Sc2GeTe4 (C2/m) was studied in Meep, on r2SCAN with the gap of HSE06, where its wire-grid extinction ratio at 193 nm equals 11.6 dB and its wire-grid transmittance at 193 nm equals 24 %.
Within r2SCAN+rVV10, MgCdSe2 (Pmn21) is found to have a bulk modulus of 52 GPa.
Within r2SCAN+rVV10, RuSb (Pnma, orthorhombic) is found to have a bulk modulus of 165 GPa.
Al4SiO8 (C2/m, monoclinic) was studied in r2SCAN, where its lattice thermal conductivity in its best direction at 600 K by the Boltzmann equation in r2SCAN equals 18.19 W/(m K).
Within HSEsol, AgCuInGaTe4 (I-4, tetragonal) is found to have a calculated band gap of 1.11 eV.
Within r2SCAN, the (112) surface of CuAu-I ordered InGaAs2 (P-4m2) is found to have an ionization energy of 5.11 eV.
Within r2SCAN, Fe2SnS4 (Pnma, orthorhombic) is found to have a shear modulus of 26 GPa and a Young's modulus of 69 GPa.
CuRuO4 (Pnc2) was studied in r2SCAN, where its net magnetic moment equals 0.00 μB/atom.
Within r2SCAN, TiFe14Si (111) (Cmmm, orthorhombic) is found to have a surface energy of 2.43 J/m2.
CdBeTe2 (I-42d) was studied in HSE06, where its calculated least direct gap equals 2.67 eV.
Within r2SCAN+rVV10, GaSi2O6 (P-1, triclinic) is found to have a net magnetic moment of 0.00 μB/atom.
Within r2SCAN, zircon-type ScAsO4 (I41/amd) is found to have a mean electron effective mass of 0.62 m_e.